| Crystal | Symmetry | System | Theory | Enthalpy of formation [eV atom⁻¹] |
|---|---|---|---|---|
| hexagonal Mg3SbP | P63cm, #185 | - | HSE06+D3 | -0.6 |
| monoclinic Sr3YScAs4 | Cm, #8 | - | r²SCAN | -1.5 |
| monoclinic W3Se6S4 | C2, #5 | - | r2SCAN+rVV10 | -0.5 |
| Pt2TiSiS6 | P2/m | - | r2SCAN+rVV10 | -0.8 |
| Cu2Al2O5 | P2/c | - | r²SCAN | -2.1 |
| monoclinic Ti8Cu3Te | C2/m, #12 | - | optB86b-vdW | -0.2 |
| Fr2BiCu3F11 | Cm | - | r2SCAN+U | -2.3 |
| cubic gold(I) sulfide (Au2S) | Pn-3m, #224 | ISPIN = 1 | r2SCAN+rVV10 | 0.0 |
| tetragonal Zn3InN3 | P-4m2, #115 | - | r²SCAN | 0.0 |
| NaCdInSb2 | P2/m | - | r2SCAN+rVV10 | -0.3 |
| monoclinic CuFeInO4 | P2/m, #10 | - | r2SCAN+U | -1.5 |
| rhombohedral NiIn2GeO6 | R3, #146 | - | r2SCAN+U | -1.7 |
| monoclinic Y3O4 | C2/m, #12 | - | r²SCAN | -3.6 |
| rhombohedral Cu3NiO6 | R-3, #148 | - | r2SCAN+U | -0.7 |
| tetragonal YAl3S6 | I41/amd, #141 | - | r2SCAN+rVV10 | -1.5 |
| LaGaO2 | P21 | - | r²SCAN | -2.7 |